First-principles data

compound & system & method & remark & maximum harmonic vibrational wavenumber of H [1/cm] & net atomic charge of H from Bader analysis [e] \\
\hline
single H trapped at an O vacancy in amorphous In–Al–O with an In:Al cation ratio of 2:1 & -1 charge state, H–In bond lengths 1.84 Å and 2.07 Å, shortest H···O distance 2.64 Å & r2SCAN meta-GGA & a learned potential made the glass; this method's wavenumbers just missed their lab check & 1414 & -0.47 \\
single H trapped at an O vacancy in amorphous In–La–O with an In:La cation ratio of 5:1 & q = +1, H bound to 3 In at 1.80/2.11/2.26 Å, closest H···O contact 2.48 Å & r2SCAN meta-GGA & a learned potential made the glass; this method's wavenumbers just missed their lab check & 1600 & -0.47 \\
single H trapped at an O vacancy in amorphous Ga–Zn–O with an Ga:Zn cation ratio of 2:1 & +1 charge state, H–Ga bond lengths 1.55 Å and 2.17 Å, shortest H···O distance 2.42 Å & r2SCAN meta-GGA & a learned potential made the glass; this method's wavenumbers just missed their lab check & 1926 & -0.38 \\
single H trapped at an O vacancy in amorphous In–Ti–O with an In:Ti cation ratio of 5:1 & +1 charge state, H–In bond lengths 1.81 Å and 2.26 Å, shortest H···O distance 2.43 Å & r2SCAN meta-GGA & a learned potential made the glass; this method's wavenumbers just missed their lab check & 1474 & -0.44 \\